Calculated properties

According to r2SCAN+rVV10, TiCoSi (titanium cobalt silicide) [P4/nmm] has a volume of 13 Å³/atom. At the HSE06 level, BeZnGe<sub>2</sub>Sb<sub>4</sub> [I-4] shows a volume of 27 Å³/atom.